Computed values

Q: What does r2SCAN+rVV10 give for silver indium disulfide (P4̄m2)?
A: The ΔH_f is -0.5 eV per atom.

Task: estimate the DFT-r2SCAN result for Mg₃Ag (P6₃/mmc).
Answer: ΔH_f -0.1 eV per atom

Task: estimate the DFT-r2SCAN result for Cu₂ZnGeSe₂S₂ (Pmn2₁).
Answer: ΔH_f -0.5 eV per atom

Task: estimate the r2SCANh result for Cs₂HgSiTe₄ (I4̄2m).
Answer: ΔH_f -0.7 eV per atom

Task: estimate the DFT-r2SCAN result for TlY3O6 (R-3).
Answer: ΔH_f -3.1 eV per atom

Q: What does DFT-r2SCAN give for Fe₃Co₇ (P4/mmm)?
A: The ΔH_f is -0.1 eV per atom.

Task: estimate the DFT-r2SCAN result for FeZn₂ (I4/mmm).
Answer: ΔH_f 0.0 eV per atom

Q: What does DFT-r2SCAN give for TbZnSbO (P4/nmm)?
A: The ΔH_f is -1.9 eV per atom.

Q: What does rev-vdW-DF2 give for titanium(III) oxybromide (Pmmn)?
A: The ΔH_f is -2.2 eV per atom.

Q: What does DFT-HSE06 give for BaTe3 (P-421m)?
A: The ΔH_f is -1.0 eV per atom.

Task: estimate the r2SCAN+rVV10 result for Ca₂TeS (R3m).
Answer: ΔH_f -1.8 eV per atom

Task: estimate the r2SCAN+rVV10 result for Ni₄Pd₅ (Immm).
Answer: ΔH_f 0.0 eV per atom